When a (110)-oriented Y4RuNi3 surface (#123) (t_film = 9.5 Å) is calculated with DFT-HSE06, the density of states N(E) averaged over approximately EF ± 0.2 eV is 0.515 states/eV per atom.

We ran HLE16 on ordered W0.5Mo0.5S1.5Te0.5 (#160) and found that its calculated widest DOS gap near the Fermi level EF is 0.431 eV and its calculated energy gap between occupied and unoccupied states is 0.431 eV.

When a (101)-oriented Mg3Ge2 surface (#96) (t_film = 9.9 Å) is calculated with r²SCAN+SOC (remark: doubtful: it includes the strain energy of another functional's geometry), the surface energy per unit area is 0.65 J/m2.

When Ti2CuSn (P4/mmm) is calculated with DFT-HSE06, the density of states N(E) averaged over approximately EF ± 0.4 eV is 0.697 states/eV per atom.

We ran HISS on HfPdZn4 (#191) and found that its density of states N(E) averaged over approximately EF ± 0.4 eV is 0.238 states/eV per atom.

We ran DFT-HSE06 on a (11-20)-oriented trigonal K2SiH6 surface (t_film = 7.9 Å) and found that its electron affinity (EA) is 2.17 eV.

When Sc4VFe3O12 (#2) is calculated with DFT-HSE06, the maximum site-projected spin moment is 4.146 Bohr magnetons.

We ran PBEsol+SOC on the point defect Ga_Ni (next to 3 Co, 3 Cu and 6 Ni) in CoNiCu2 (#156) (Ga doping level: 25%) and found that its density of states N(E) averaged over approximately EF ± 0.4 eV is 0.772 states/eV per atom, its total spin moment ms of the cell is 6.636 Bohr magnetons, its maximum site-projected spin moment is 1.663 Bohr magnetons and its largest single-atom μ_orb (magnitude) is 0.082 Bohr magnetons.